Calculated properties

*CH₃Cl → *CH₃ + *Cl on Al₃Ta(110) (Al-terminated) was studied in RPBE//rev-vdW-DF2 (remark: not checked against measurements), where its ΔE of reaction with adsorbates at infinite separation equals -1.72 eV.
Within RPBE//rev-vdW-DF2, the elementary step SiH₄* → SiH₃* + H* on O-covered Ru(0001) with 7.9 preadsorbed O atoms per nm² (1.02 nm² cell) (remark: not checked against measurements; it may split as it lands) is found to have a ΔE of reaction with adsorbates at infinite separation of -0.10 eV.
Within r²SCAN on r²SCAN+rVV10 geometries, the reaction Al-O + H2O → Al-OH + H-O of one molecule with one Al-O bond in amorphous-phase HfAl₂O₅ (mean over 3 typical bonds) (remark: the same calculation in r2SCAN+rVV10 missed its lab check on reaction energies; a learned potential made the glass; the search is unsure in glasses with a metal; many such bonds gave no path; at some sites the attacked bond doesn't fully break; at some sites it includes a lasting rearrangement of the glass) is found to have a ΔrE relative to the infinitely separated molecule and glass, negative if exoergic of 0.66 eV.
Within ωB97M-V//r²SCAN+rVV10, the reaction O-H* + MoO2Cl2 → O-MoO2Cl* + HCl at a full inhibitor layer of iodoethane (bound by EtI + H* → C2H5* + HI; 4.5 per nm²) on amorphous Al2O3 with 7.2 OH per nm² (1.11 nm² cell) (remark: not checked against measurements; one patch of a glass that a learned potential made; the slab has a lower form) is found to have a reaction energy with the products still adsorbed, referenced to the separated reactants of -0.58 eV.
Within r²SCAN+rVV10//rev-vdW-DF2, the reaction cyclo[CH(SiH₃)CHCHCHCH]* → cyclo[CH(SiH₂)CHCHCHCH]* + H* on Si-terminated CoSi₂(111) (remark: not checked against measurements) is found to have a ΔE of reaction with adsorbates at infinite separation of -1.16 eV.
The reaction [Cl]* + Ru(EtCp)2 → EtCp* + [Cl]Ru(EtCp) (Ru(EtCp)2 = bis(ethylcyclopentadienyl)ruthenium) at a full inhibitor layer of chlorotrimethylsilane (bound by SiMe3Cl → SiC3H9* + Cl*; 2.2 per nm²) on TiN(100) (clean surface) (1.78 nm² cell) was studied in rev-vdW-DF2//r²SCAN+rVV10 (remark: not checked against measurements; the reference layer relaxed to a lower form), where its ΔEr for non-interacting reactants going to non-interacting products equals 3.87 eV.
The reaction Si-O + NH3 → Si-NH2 + H-O of one molecule with one Si-O bond in normal-density amorphous SiO₂ generated by bond switching (at one 1.62 Å bond picked as typical, with the attacked Si bonded to 4 O, and the leaving O to 2 Si at an angle of 157° to the bond) was studied in r²SCAN on r²SCAN+rVV10 geometries (remark: the same calculation in r2SCAN+rVV10 missed its lab check on reaction energies; the glass is a bond-switching model), where its ΔrE relative to the infinitely separated molecule and glass, negative if exoergic equals 1.52 eV.
Within r²SCAN+rVV10//rev-vdW-DF2, the dissociation step Mo(NH)(CO)₄(ad) → Mo(CO)₄(ad) + NH(ad) on β-Mo₂N(001) with mixed Mo/N termination (remark: this method puts whole depositions too far uphill; a bond is so stretched that an adsorbate may be little more than its pieces; a ligand is bound by another atom than usual) is found to have a ΔE of reaction with adsorbates at infinite separation of -0.10 eV.
the reaction Mo(acac)* + H* → Mo* + Hacac* on Mo(321) (Hacac: acetylacetone (enol), acac: acetylacetonate) was studied in RPBE//rev-vdW-DF2 (remark: this method puts whole depositions too far uphill), where its ΔE of reaction with adsorbates at infinite separation equals 0.79 eV.
the elementary step CCHCHCHC* → CCHCHCC* + H* at the Al/Ni-terminated (110) surface of NiAl was studied in rev-vdW-DF2 (remark: not checked against measurements), where its ΔE of reaction with adsorbates at infinite separation equals 0.73 eV.
the reaction Al(C2H5)2* + RuCl2(CO)3* → Al(C2H5)2Cl* + RuCl(CO)3* on Al-terminated RuAl(100) was studied in RPBE//rev-vdW-DF2 (remark: this method puts whole depositions too far uphill), where its ΔE of reaction with adsorbates at infinite separation equals -0.85 eV.
Within r²SCAN+rVV10//rev-vdW-DF2, CH₂CHCHCHO* + O* → CH₂CHCHCO* + OH* on Rh(211) (remark: not checked against measurements; the slab's lower magnetic state isn't used) is found to have a ΔE of reaction with adsorbates at infinite separation of -0.10 eV.